DFT results

* reaction Ir(MeCp)(chd)* → Ir(cyclo[C(CH2)CHCHCHCH])(chd)* + H* on Ir(111) precovered with 7.4 O per nm², 1.61 nm² cell, chd: 1,3-cyclohexadiene: r2SCAN+rVV10//rev-vdW-DF2 (remark: the same calculation in rev-vdW-DF2 missed its lab check on clean surfaces' barriers; the barrier may be too high, as the path starts above the reactants' lowest state) change in transition-state energy from the clean surface, with both energies relative to the gas 0.60 eV
* aqueous conversion of [Ga(NH3)3(OH)(H2O)2]²⁺ (octahedral, singlet) to [Ga(NH3)3(OH)(H2O)]²⁺ (trigonal bipyramidal, singlet), balancing H2O in the liquid state: LC-ωPBE-D3(BJ)/SMD//B3LYP-D4 with no outer waters (remark: not checked against measurements) standard Gibbs free energy change at 25 °C -7.5 kJ/mol
* antifluorite dirhodium phosphide: HSE (remark: not checked against measurements) total Fermi surface area, summed over both spins 31.6 Å⁻², vF (Fermi-surface average) 10.8 ×10⁵ m/s, density of states at the Fermi level 0.255 states/(eV atom)
* Cu single atom on suspended monolayer h-BN with a single V_B defect, adatom at its binding site: r2SCAN+rVV10 (remark: this method missed its lab check) absolute out-of-plane displacement from the sheet mid-plane 1.02 Å
* pristine Cu(111), N atom (in C6H16NSi; bonded to 2 C and Si) of reacted SiH3(NiPr2) (split into C6H16NSi (on Cu) and H (on Cu)), surface concentration Γ = 1.14 nm⁻²: r2SCAN ΔSCF on r2SCAN+rVV10 geometries (remark: not checked against measurements; other products may be lower) shift in N 1s binding energy from that of N bonded to 2 C and Si in SiH3(NiPr2) vapor, after adding the surface's pre-adsorption work function -0.93 eV, initial-state part of the N 1s shift (relative to N bonded to 2 C and Si in gaseous SiH3(NiPr2), after adding the adsorbate-free surface's work function) 1.39 eV, final-state (screening) part of the N 1s shift (relative to N bonded to 2 C and Si in gaseous SiH3(NiPr2), after adding the adsorbate-free surface's work function) -2.32 eV
* gaseous RuF2⁺, quartet, cation of: ruthenium difluoride: ωB97X-D3(BJ) net atomic charge of ruthenium in the Hirshfeld scheme 1.31 e, q_Hirshfeld per F atom -0.15 e, Hirshfeld spin population on the Ru atom 2.47, unpaired spin population on each fluorine from Hirshfeld analysis 0.26
* a-InGaZnO4, O atom (bonded to 1 In, 1 Ga and 1 Zn; 3.26 Å from the defect) at an O vacancy (charge 0; the missing O was bonded to 3 In and 1 Ga; nearest metals In at 1.7 Å, In at 2.2 Å, Ga at 2.2 Å, In at 2.3 Å and Ga at 3.5 Å): r²SCAN (remark: such values missed their lab check; a learned potential made the glass; it may ionize in a larger cell) ¹⁷O quadrupolar coupling constant C_Q 5.00 MHz, EFG asymmetry parameter η 0.82
* bare W(110) surface, reaction Mo(PhEt)2 → C16H19Mo* + H* (by C-H scission; Mo(PhEt)2 = bis(ethylbenzene)molybdenum), 1.13 nm² surface unit cell, gas-phase pressure of 10 Pa: transition-state theory on rev-vdW-DF2//r2SCAN+rVV10 (remark: this method missed its lab check on sticking probabilities; a lower, reacted state exists; crowded by its periodic images; the adsorbed molecule has a nearly broken bond) kB T² d ln k/dT for the reaction from the adsorbed state at 250 °C 0.61 eV, log10 of the forward rate constant from the adsorbed state (s⁻¹) at 250 °C 5.3
* amorphous indium gallium zinc oxide with an atomic ratio of In:Ga:Zn = 1:3:2, In atom (bonded to 6 O at 2.05 to 2.39 Å), pristine, quenched model 7: r2SCAN with semicore states (remark: such values missed their lab check, which had only other elements; a learned potential made the glass) ¹¹⁵In quadrupolar coupling constant C_Q 264 MHz
* aqueous conversion of [FeF3(H2O)3]⁻ (octahedral, quintet) to [FeF3(H2O)2]⁻ (trigonal bipyramidal, quintet), balancing H2O in the liquid state: ωB97M-V/SMD//B3LYP-D4 with 12 explicit outer waters and a learned potential's vibrations (remark: not checked against measurements; unsure by about 10 kJ/mol) standard Gibbs free energy change at 25 °C 17.0 kJ/mol
* gas-phase dissociative electron attachment e⁻ + AlHMe → AlH + CH3⁻: ωB97M-V//ωB97X-D3(BJ) (remark: not checked against measurements) minimum energy thermochemically required for the reaction at 0 K 1.79 eV
* gaseous Sc(NH2)3, name: triamidoscandium: ωB97M-V//ωB97X-D3(BJ) (remark: not checked against measurements) vertical ionisation energy (VIE) 9.04 eV, IE_ad 8.39 eV